bare W(110), surface W atom (bonded to 10 W, and to Cl and P of the adsorbate; 0.1 Å above the adsorbate-free surface's top heavy atom) beside reacted PCl3 (split into P (on W) and 3 × Cl (on W)), coverage 0.88 per nm² by r2SCAN on r2SCAN+rVV10 geometries (remark: other products may be lower) => atoms-in-molecules (AIM) charge on W in the ground state 0.29 e, Q_Bader of W (final state, incl. core-hole charge) -0.26 e
NbB2 (space group P6/mmm), W on Nb's site by r2SCAN => W Bader charge 1.08 e, magnetic moment on the W atom 0 μB, relaxation volume ΔV_rel -1.7 Å³, minimum W-B distance 2.43 angstrom, minimum W-Nb distance 3.10 angstrom
molybdenite (MoS2) (space group #194), N(S)–W(Mo) pair, 2H polytype, at the measured lattice, charge -1, atom: W with 1 N at 2.01 Å and 5 S at 2.41 to 2.42 Å, part of the defect by r2SCAN => QTAIM atomic charge of W in the ground state 1.56 e
an extra W atom in amorphous Si4O5N2, charge +3, mean over cells' lowest sites by r2SCAN (remark: a learned potential made the glass) => net Bader charge of W 1.69 e, M_tot 2 μB